{"compound": "ordered In0.375Al0.625P", "space_group": "Cm, monoclinic", "method": "PBEsol", "unit-cell edge length a [Å]": 26.03, "b [Å]": 3.974, "c-axis length [Å]": 6.876}